First-principles data

PBEsol on rescaled r2SCAN geometries predicts that the interstitial-substitutional H-S pair (S on the Mo site) in cubic molybdenum (Mo) in Im-3m, #229 (108-atom host supercell) (remark: not checked against measurements) has a binding energy of the lowest-energy configuration found (positive = attractive) of 0.394 eV.
r2SCAN meta-GGA predicts that the C-O pair (interstitial C and interstitial O) in Ru in P63/mmc (96-site supercell, 2.46 Å apart, sharing 2 host neighbours, C beside 6 Ru, O beside 4 Ru) (remark: not checked against measurements; may not be converged with the cell's size) has a binding energy of the complex (positive if association is favoured) of -0.257 eV.
r2SCAN meta-GGA predicts that the interstitial N-N pair in cubic cobalt (Co) in Fm-3m, #225 (108-atom host supercell) (remark: not checked against measurements; r2SCAN overstates cobalt's moment) has a binding energy of the lowest-energy configuration found (positive = attractive) of 0.207 eV.
RPBE on rescaled r2SCAN geometries gives the interstitial-interstitial N–O complex in cubic ruthenium aluminide (RuAl) in Pm-3m, #221 (CsCl prototype, 108-site cell, d = 3.69 Å, non-overlapping host neighbour shells, N neighbours: 2 Al + 4 Ru, O neighbours: 2 Al + 2 Ru) (remark: not checked against measurements; the interaction reaches far, so further shells and periodic images may matter) a binding energy of the complex (positive if association is favoured) of -0.153 eV.